First-principles data

Compound, Space group, System, Method, Remark, Result
rhombohedral perovskite LAO, -, "O-site vacancy next to a Si dopant on an Al site, lowest-energy configuration for each charge state", r2SCAN, the pair may not be bound; not checked against measurements, (+1/+2) level relative to the valence band maximum 2.95 eV
cubic gallium antimonide, -, Ir dopant on a Ga site, DD-RSH-CAM, "an unsure finite-size correction; spin-orbit coupling matters here, and is left out; less sure for a partly filled d or f shell; a charge may not be stable", (0/+1) level relative to the valence band maximum 0.08 eV; (0/+1) level's depth below the conduction band minimum 0.93 eV; (-2/-1) level relative to the valence band maximum 0.95 eV; (-2/-1) level's depth below the conduction band minimum 0.06 eV
free-standing GaS monolayer with an Pd adatom, -, -, HSE06, such values missed their lab check, (0/+1) level relative to the valence band maximum 0.65 eV; (0/+1) level's depth below the conduction band minimum 2.59 eV; position of the +1/0 defect transition level relative to E_vac -6.13 eV
rhombohedral bismuth telluride, -, vanadium dopant on a Bi site, HSE06, "spin-orbit coupling matters here, and is left out; less sure for a partly filled d or f shell; this method missed its lab check", (-1/0) level relative to the valence band maximum 0.16 eV; (-1/0) level's depth below the conduction band minimum 0.70 eV
single F adatom on a free-standing 2H-WS2 monolayer biaxially strained by −2% (compressive), -, -, HSE06, such values missed their lab check, (0/+1) level relative to the valence band maximum 0.52 eV; (0/+1) level's depth below the conduction band minimum 2.03 eV; position of the +1/0 defect transition level relative to E_vac -5.51 eV; (-1/0) level relative to the valence band maximum 1.20 eV; (-1/0) level's depth below the conduction band minimum 1.35 eV; position of the 0/-1 defect transition level relative to E_vac -4.83 eV
4H-silicon carbide, -, "H in an interstitial position next to a Si-on-C antisite, lowest-energy configuration for each charge state", r2SCAN, not checked against measurements, "(-1/+1) level relative to the valence band maximum 1.45 eV; pressure dependence of the (+1/-1) level above EV, d(ET − EV)/dP 7 meV/GPa; pressure coefficient of EC − ε(+1/-1) -5 meV/GPa"
an extra Mg atom in amorphous Si4O5N2, -, mean over cells' lowest sites, PBEsol on r²SCAN geometries, not checked against measurements; a learned potential made the glass, (0/+2) level relative to the valence band maximum 1.58 eV
monoclinic hafnia, -, "H in an interstitial position next to a S dopant on an O site, lowest-energy configuration for each charge state", DD-r²SCAN, not checked against measurements, "(-1/+1) level relative to the valence band maximum 4.52 eV; pressure dependence of the (+1/-1) level above EV, d(ET − EV)/dP 12 meV/GPa; pressure coefficient of EC − ε(+1/-1) -4 meV/GPa"
diamond cubic Si, Fd-3m, "Zn on Si's site next to interstitial Cr, in its lowest form at each charge", HSE06, -, "(-1/0) level relative to the valence band maximum 0.89 eV; pressure dependence of the (0/-1) level above EV, d(ET − EV)/dP 0 meV/GPa; pressure coefficient of EC − ε(0/-1) -18 meV/GPa"
substitutional defect Si_Se in an unsupported 1T-SnSe2 sheet one monolayer thick, -, -, dielectric-dependent range-separated hybrid r²SCAN, the same atoms are lower as another defect; one charge is never the lowest in HSE06 (negative U); a charge is only barely stable; such values missed their lab check, (-1/0) level relative to the valence band maximum 2.30 eV; (-1/0) level's depth below the conduction band minimum 0.06 eV; position of the 0/-1 defect transition level relative to E_vac -4.74 eV
zinc-blende Si0.5Ge0.5, -, "O in an interstitial position next to H in an interstitial position, chemically ordered alloy, total spin moment of 0 μ_B in the +1 charge state and 1 μ_B in the 0 charge state, with the +1 state in a metastable geometry", HSE06, one charge is never the lowest (negative U), (0/+1) level relative to the valence band maximum 0.35 eV; (0/+1) level's depth below the conduction band minimum 0.74 eV
rhombohedral BTO, -, Si dopant on an O site, r²SCAN with HSE06 band edges, the host's gap is unsure, (+2/+4) level relative to the valence band maximum 3.18 eV; (+2/+4) level's depth below the conduction band minimum 0.78 eV; (0/+2) level relative to the valence band maximum 3.60 eV; (0/+2) level's depth below the conduction band minimum 0.36 eV
cubic zinc selenide, -, Bi dopant on a Se site, G0W0 from r²SCAN + r²SCAN relaxation energies, "spin-orbit coupling matters here, and is left out; the host's gap may be too narrow; not converged with the cell's size; not checked against measurements", (-1/0) level relative to the valence band maximum 1.44 eV
interstitial Re inside the layer in free-standing monolayer 2H-WSe2, -, -, dielectric-dependent range-separated hybrid r²SCAN, the same atoms are lower as another defect; its charges may be different centres; a charge is only barely stable; such values missed their lab check, (+1/+2) level relative to the valence band maximum 0.02 eV; (+1/+2) level's depth below the conduction band minimum 2.56 eV; position of the +2/+1 defect transition level relative to E_vac -5.75 eV
"interstitial Ru impurity in hydrogenated silicon carbonitride dielectric (amorphous SiCN:H, [H] = 21 at.%)", -, "lowest-energy site per supercell, averaged over supercells", r2SCAN, not checked against measurements; the glass is a bond-switching model; charge or spin leaves the guest in some cells; the guest binds to a flaw of the glass in some cells; inside a band, (+2/+3) level relative to the valence band maximum -1.07 eV
w-aluminum nitride, -, "Os dopant on an Al site, spin state with total moment 1 μB for defect charge +2 and 0 μB for defect charge +1", r2SCAN, this method missed its lab check, (+1/+2) level relative to the valence band maximum 0.96 eV; (+1/+2) level's depth below the conduction band minimum 3.95 eV